[vdW-DF-C09] SbNbP2Cl2 (P3m1) (remark: doubtful: it includes the strain energy of another functional's geometry): ΔHf = -0.52 eV/atom
[MACE-MPA-0+D3(BJ) (machine-learned potential)] CaTi2SnO6 (P4/mmm): ΔHf = -2.87 eV/atom
[PBE] vanadium aluminum germanide V12AlGe3 (Pmmm): ΔHf = -0.28 eV/atom
[r2SCAN] strontium lanthanum titanium oxide SrLa2TiO6 (R32) (remark: doubtful: it includes the strain energy of another functional's geometry): ΔHf = -3.23 eV/atom
[PBE] SnGe10Si (Pm) (remark: doubtful: it includes the strain energy of another functional's geometry): ΔHf = 0.04 eV/atom
[SevenNet-l3i5 (machine-learned potential)] PbHfO2S (P4/mmm): ΔHf = -2.01 eV/atom
[PET-MAD-S 1.6 (machine-learned potential)] Sn3C5Si4 (P3m1): ΔHf = 0.92 eV/atom
[PBEsol] Mo2SeTe3 (P3m1) (remark: doubtful: it includes the strain energy of another functional's geometry): ΔHf = -0.39 eV/atom